DFT results

| Compound | Space group | Functional | Closest interatomic contact involving hafnium [Å] |
|---|---|---|---|
| monoclinic HfO2 | P21/c | DFT (r2SCAN) | 2.041 |